When a film of orthorhombic ZrGe2(010) on cubic PbS(100) is calculated with r2SCAN+rVV10 (remark: this method failed a lab check: work of separation), the interfacial work of separation is 1.49 J m⁻². We ran r2SCAN+rVV10 with HSE06 band edges on CuAu(101) in contact with TiO2-terminated SrTiO3(001) (cubic perovskite structure) and found that its electron Schottky barrier is 0.408 eV. When a film of tetragonal Sn(100) on cubic ScPtSb(110) is calculated with r2SCAN+rVV10 (remark: this method failed a lab check: work of separation), the interfacial work of separation is 1.28 J m⁻². When Zn0.4375Cd0.5625Se/Zn0.3125Cd0.6875S on Zn0.625Cd0.375Se(001) is calculated with HSE06+SOC, the conduction band offset of the second layer with respect to the first layer is 0.0520 eV, the valence band offset of the first layer with respect to the second layer is 0.531 eV, the calculated bandgap of the first layer is 1.67 eV and the calculated bandgap of the second layer is 2.25 eV. We ran r2SCAN+rVV10 on a film of cubic SrHg(110) on hexagonal BN(0001) and found that its closest atomic contact across the interface is 3.37 angstrom and its interface dipole is 1.08 eV. When the interface of ZnSe with ZnxMg1−xS (x = 0.0625), strained to GaAs (001) is calculated with HSE06+SOC, the conduction band offset of the second layer with respect to the first layer is 0.507 eV, the valence band offset of the first layer with respect to the second layer is 1.56 eV, the calculated bandgap of the first layer is 2.32 eV and the calculated bandgap of the second layer is 4.38 eV. We ran r2SCAN+rVV10 on a film of orthorhombic LaYO3(001) on cubic ErNiSb(110) and found that its interfacial work of separation is 2.03 J m⁻², its closest atomic contact across the interface is 2.09 angstrom and its interface dipole is -1.10 eV. When a film of rhombohedral Ti5Al2C3(0001) on SnSe(100) (Pnma) is calculated with r2SCAN+rVV10, the closest atomic contact across the interface is 2.51 angstrom and the interface dipole is 0.609 eV.